Calculated properties

## Nb2WGe2Si4 (C2/m), +1% [001] uniaxial strain
DFT-LDA results
density of states within about 0.2 eV of the Fermi level: 0.277 states/eV per atom

## V2Se (P4/nmm), +1.6% uniaxial strain along [001]
rev-vdW-DF2 results
density of states within about 0.2 eV of the Fermi level: 0.852 states/eV per atom
energy relative to the unstrained cell: 0.855 meV/atom
uniaxial stress, positive in tension: 1.018 GPa